Computed values

| Crystal | Theory | Remark | Result |
|---|---|---|---|
| film of monoclinic HfSe3(001) on rhombohedral Ga2O3(01-12), coincidence cell 2 | r2SCAN+rVV10 with HSE06 band edges | - | valence band discontinuity ΔEv (positive if higher in the film) 1.92 eV; conduction band discontinuity ΔEc (positive if higher in the film) -1.89 eV |
| cubic antiperovskite K3OI(110) on an InSe(0001) [P63/mmc] substrate | r2SCAN+rVV10 | - | work of interfacial separation 0.277 J/m^2; shortest film–substrate distance 3.15 Å; interfacial dipole shift -2.53 eV |
| MoTc on amorphous HfO2 | r2SCAN | a learned potential made the glass | work function of the separated electrode 4.09 eV; rigid work of separation 2.96 J/m^2 |
| CaF2-type NiSi2(110) on a tetragonal Ba4As2O(001) substrate | r2SCAN+rVV10 | this method failed a lab check: work of separation | work of interfacial separation 0.855 J/m^2 |